Calculated properties

| formula | system | functional | quadrupole coupling eQVzz/h of ²³Na [MHz] | net spin on the atom (in its Voronoi cell) [electrons] |
|---|---|---|---|---|
| zincite (ZnO) | Cu–Na complex (Cu$_{Zn}$–Na$_{Zn}$), charge -1, spin 1/2, about Cs symmetry, nucleus: Na with 4 O at 2.18 to 2.22 Å, part of the defect, 3.11 Å from the atom with the most spin | DD-PBE0 on HSE06 geometries | -0.40 | 0.001 |